DFT results

crystal, space group, system, functional, remark, result
"methylated amorphous SiO2 as a model for SiOCH, with 2.8 Si–CH3 nm⁻² and 1.4 OH nm⁻²", -, "H2O adsorbed on a full inhibitor layer of butylphosphonic acid (bound by BuPO3H2 + OH* → PC4H10O3* + H2O; 0.7 per nm²), 1.45 nm² surface unit cell", r2SCAN+rVV10, one patch of a glass that a learned potential made; the slab may have a lower form, "change in the surface-normal dipole moment per cell on adsorption, positive if its positive end is on the vacuum side -0.34 e Å; ZPE correction to the adsorption energy 0.10 eV; ΔS_ads^harm at 250 °C, 1 bar -140 J/(mol K)"
InGaZnO4 in a low-density amorphous state at 4.75 g/cm³, -, "Ga atom (bonded to 4 O at 1.81 to 1.89 Å) (the higher in coupling of 2 such), melt-quench model no. 7, without defects", r2SCAN with semicore states, "such values missed their lab check; a learned potential made the glass; the sign means little, as η is near 1", ⁷¹Ga quadrupole coupling C_Q (eQV_zz/h) 18.6 MHz
hydrogen impurity at the CSL Σ9 (221)[1-10] symmetric tilt boundary in fcc copper, -, "solute replacing Cu at 0.7 Å from the GB plane, coverage of 1 atom per 0.77 nm²", DFT (r2SCAN), this method missed its lab check; the solute relaxes over 1 Å off that site, ΔE_seg from a bulk Cu interstitial site (negative = attractive) 0.42 eV
Mo (molybdenum), -, substitutional Cd, RPBE, the same calculation in PBEsol missed its lab check, "principal value of the isotropic elastic dipole tensor, P (positive = expansive) 5.6 eV"
"electron-induced cleavage of a free GeCl(NH2)2 molecule into neutral GeCl(NH2), the NH2⁺ fragment ion and 2 outgoing electrons", -, -, CCSD(T)//ωB97X-D3(BJ), not checked against measurements, 0 K thermochemical threshold energy 12.55 eV
gas-phase reaction Ir(MeCp)(cod) → IrH(cod) + cyclo[C(CH2)CHCHCHCH], -, "cod: 1,5-cyclooctadiene", ωB97M-V//PBE0-D3(BJ), not checked against measurements, Δ_rH(298 K) 371.0 kJ mol⁻¹
bixbyite In2O3, Ia-3, "interstitial H next to interstitial O, in its lowest form at each charge", hybrid DFT (HSE06), not checked against measurements, "relaxation volume at charge +1, Fermi level at the top of the valence band 11.6 Å³; V_rel (q = +1, E_F = CBM) 17.6 Å³; lowest (most negative or least positive) strain derivative of the formation energy among defect orientations, (001) biaxial tension, charge state +1, Fermi level at the valence band maximum -173 meV/%; maximum dE_f/dε over defect orientations for biaxial tensile strain in the (001) plane, q = +1, E_F at the VBM -77 meV/%; lowest slope of formation energy vs. tensile strain among defect orientations, uniaxial stress along [110], charge +1, Fermi level at the valence band maximum -65 meV/%; upper limit over orientations of the formation energy vs. tensile strain slope, uniaxial stress along [110], charge +1, Fermi energy at the valence band edge -21 meV/%"
reaction Ru(PhEt)(chd)* → Ru(cyclo[C(CHCH3)CHCHCHCHCH])(chd)* + H* on Ru(0001) precovered with 10.1 H per nm², -, "1.59 nm² cell, PhEt: ethylbenzene, chd: 1,3-cyclohexadiene", RPBE//rev-vdW-DF2, "the search may have missed a lower arrangement of the layer; the reactant is unbound in this method, so this means little", forward activation barrier from the adsorbed reactant 0.52 eV